Compound & Symmetry & Method & Result \\
\hline
Hf2Fe5SiB2 & P4/mbm & HSE06 & calculated bandgap 0.00 eV \\
GaTiV3Se8 & R3m & r2SCAN shifted to the HSE06 gap & static refractive index n(0) 3.38; optical dielectric constant 11.4; refractive index n (λ = 589 nm) 3.54; birefringence Δn at long wavelengths 0.144; Δn at 589 nm 1.118; absorption threshold for vertical transitions at α = 1 μm⁻¹ 1.11 eV \\